Simulation summary

Crystal, Symmetry, Case, Theory, Remark, Result
the gas-phase dissociative ionization e⁻ + WCl5(py) → WCl4(py) + Cl⁺ + 2 e⁻, -, py: pyridine, r2SCAN-D4//ωB97X-D3(BJ), not checked against measurements, 0 K thermochemical threshold energy 15.98 eV
h-BN, "P6_3/mmc, no. 194", "N_B-H_i pair, at the measured lattice, charge 0, spin 1/2, about Cs symmetry, nucleus: N with 2 N at 1.40 Å, part of the defect and with the most spin", PBEsol on HSE06 geometries, -, ¹⁴N Fermi contact hyperfine constant 24.3 MHz; ¹⁴N anisotropic hyperfine constant b (A∥ = a + 2b) 34.7 MHz; ¹⁴N quadrupole coupling constant e²qQ/h 4.47 MHz; net spin within the atom's Voronoi cell 0.580 electrons
"an SnS-type monolayer of SnSiSe2 (Si and Se above, Sn and Se below)", -, relaxed from a polar start, r2SCAN+rVV10, not checked against measurements; the polarization's branch is taken from another method; another form is lower than the polar one, in-plane polarization P_2D 495 pC/m; mean effective charge of a metal cation over its polar off-centre shift 4.4 e
hydroxylated monoclinic ZrO2(-111) surface (4.5 bridging OH/nm²), -, "surface O atom (bonded to Zr, and to Zr of the adsorbate; accepting an H bond from O; 0.3 Å above the adsorbate-free surface's top heavy atom) beside the adsorbed product of the step O-Zr(C5H5)(NMe2)2* + O3 → O-Zr(C5H5)(NMe2)(NMeCH2-OOOH)* (earlier: ZrCp(NMe2)3 binds at O-H and loses NMe2 as HNMe2), coverage 0.75 × 10¹⁴ cm⁻²", PBEsol ΔSCF on r2SCAN+rVV10 geometries, "its lab check passed, but had no case like this; the product may have lower forms", "EB(O 1s) (adsorbate-free surface E_vac = 0, calibrated to one experimental line) 534.36 eV; O 1s chemical shift referenced to the substrate's own O 1s line -0.47 eV"